We ran r2SCAN ΔSCF on r2SCAN+rVV10 geometries on a C atom (bonded to O and Mo; one of 5 alike) of intact adsorbed Mo(CO)6 on clean CoSi2(111) surface with Si–Co–Si trilayer termination (surface coverage 0.91 nm⁻²) (remark: not checked against measurements; at best metastable, as a reacted form is lower) and found that its core-level C 1s binding-energy shift (relative to C bonded to O and Mo in gaseous hexacarbonylmolybdenum, after adding the adsorbate-free surface's work function) is -1.97 eV, its initial-state part of the C 1s shift (relative to C bonded to O and Mo in gaseous hexacarbonylmolybdenum, after adding the adsorbate-free surface's work function) is 0.76 eV and its final-state (screening) part of the C 1s shift (relative to C bonded to O and Mo in gaseous hexacarbonylmolybdenum, after adding the adsorbate-free surface's work function) is -2.73 eV.
When a C atom (in C6H8Ru; bonded to H, 2 C and Ru; one of 4 alike) of reacted (benzene)(1,3-cyclohexadiene)ruthenium (split into C6H8Ru (on Mo and O) and C6H6 (with no bond to the surface)) on Mo(110), with half a layer of O in threefold hollows (2×1) (coverage 0.89 per nm²) is calculated with RPBE ΔSCF on r2SCAN+rVV10 geometries (remark: not checked against measurements; other products may be lower), the core-level C 1s binding-energy shift (relative to C bonded to H, 2 C and Ru in gaseous Ru(C6H6)(chd), 1.42, 1.43 and 2.13 Å from its heavy neighbours, after adding the adsorbate-free surface's work function) is -0.47 eV.